First-principles data

Within HSE06 hybrid DFT, a gallium self-interstitial in wurtzite GaN (in its lowest form at each charge) (remark: a charge isn't stable at this strain; not checked against measurements) is found to have an ε(+3/+2) − E_VBM at -2% biaxial (001) strain of 1.780 eV.
Within HSE06 hybrid DFT, an oxygen self-interstitial paired with an oxygen self-interstitial in alpha-Al2O3 (space group R-3c, #167) (in its lowest form at each charge) (remark: the supercell may bias an open shell's anisotropy; a charge isn't stable at this strain; not checked against measurements) is found to have an ε(+1/0) − E_VBM at -2% biaxial (001) strain of 0.752 eV.
Within HSE06 hybrid DFT, a copper-for-lanthanum substitution in hexagonal La2O3 (in its lowest form at each charge) (remark: the supercell may bias an open shell's anisotropy; it may have changed its form; not checked against measurements) is found to have an ε(-1/-2) − E_VBM at -2% biaxial (001) strain of 2.607 eV.
Within HSE06 hybrid DFT, a nitrogen-for-oxygen substitution paired with an interstitial hydrogen atom in monoclinic ZrO2 (space group P2_1/c, #14) (in its lowest form at each charge) (remark: the pair may not be bound; its two charges lie on unlike sites or axes; it may have changed its form; not checked against measurements) is found to have an ε(0/-2) − E_VBM at -2% biaxial (001) strain of 4.611 eV.
Within HSE06 hybrid DFT, an arsenic-for-silicon substitution paired with a missing carbon atom in 4H-SiC (in its lowest form at each charge) (remark: its two charges lie on unlike sites or axes; a charge isn't stable at this strain; not checked against measurements) is found to have an ε(+1/0) − E_VBM at -2% biaxial (001) strain of 2.401 eV.
A boron-for-aluminum substitution paired with a silicon-for-aluminum substitution in 2H-AlN (in its lowest form at each charge) was studied in HSE06 hybrid DFT (remark: it may have changed its form; a charge isn't stable at this strain; not checked against measurements), where its ε(+1/0) − E_VBM at -2% biaxial (001) strain equals 5.389 eV.
Within HSE06 hybrid DFT, an interstitial nitrogen atom in HfZrO4 (space group Pc, #7) (an ordered alloy, in its lowest form at each charge) (remark: the same atoms are lower as another defect; it may have changed its form; not checked against measurements) is found to have an ε(-1/-3) − E_VBM at -2% biaxial (001) strain of 3.432 eV.
An aluminum–oxygen divacancy in rhombohedral LaAlO3 (in its lowest form at each charge) was studied in HSE06 hybrid DFT (remark: rough, as the host's stress is far from linear; the supercell may bias an open shell's anisotropy; it may have changed its form; not checked against measurements), where its ε(-2/-3) − E_VBM at -2% biaxial (001) strain equals 4.759 eV.
Within HSE06 hybrid DFT, a nitrogen-for-oxygen substitution paired with an interstitial hydrogen atom in monoclinic Ga2O3 (in its lowest form at each charge) (remark: the pair may not be bound; the supercell may bias an open shell's anisotropy; its two charges lie on unlike sites or axes; a charge isn't stable at this strain; not checked against measurements) is found to have an ε(+3/+2) − E_VBM at -2% biaxial (001) strain of 1.219 eV.
Within HSE06 hybrid DFT, a manganese-for-titanium substitution in anatase (TiO2) (in its lowest form at each charge) (remark: the supercell may bias an open shell's anisotropy; a doubtful electronic state; it may have changed its form; not checked against measurements) is found to have an ε(0/-1) − E_VBM at -2% biaxial (001) strain of 2.491 eV.